Q: What does ωB97M-V//ωB97X-D3(BJ) give for the gas-phase dissociation APTES → CH3CH2OSi(OCH2CH3)CH2CH2CH2NH2 + OEt (parent molecule: (3-aminopropyl)triethoxysilane) (remark: not checked against measurements; a structure keeps a stray imaginary mode)?
A: The ΔE_diss(0 K) is 5.18 eV.

Task: estimate the r2SCAN result for an O atom (bonded to 3 In and 1 Ga; 2.74 Å from the defect) at an O vacancy holding two H (charge 0; as two H on metals; the missing O was bonded to 3 In and 1 Zn; nearest metals In at 2.0 Å, In at 2.2 Å, In at 2.3 Å, Zn at 3.1 Å and Ga at 3.6 Å) in amorphous multicomponent oxide with In, Ga and Zn cations in a mole ratio of 2:1:1 (remark: not checked against measurements; a learned potential made the glass; with the core hole its sign may differ).
Answer: O 1s binding energy shift in the initial-state approximation, relative to the O mean in the pristine film 0.48 eV and O 1s BE shift (initial state only, same atom, defective minus pristine) 0.14 eV